{"compound": "monoclinic HfO2 (P21/c)", "system": "in-plane lattice fixed to the polar phase's (001) plane at -1% biaxial strain, most stable orientation of this phase", "method": "r2SCAN", "remark": "not checked against measurements", "total energy difference with respect to the Pca2_1 ferroelectric film [meV per formula unit]": -52.2}